Formula; System; Functional; Remark; ΔBE(Cl 2p3/2) vs. Cl bonded to Cl in Cl2(g) [eV]
bare monoclinic HfO2(001); Cl atom (bonded to O of the surface) of reacted Cl2 (split into Cl (on Hf) and Cl (on O)), coverage 0.95 per nm²; HSE06 ΔSCF on r²SCAN+rVV10 geometries; "not checked against measurements; the surface is metastable, as it has a lower form; other products may be lower; less sure, as electrons probably drifted into a level that the hole pulls down"; -1.22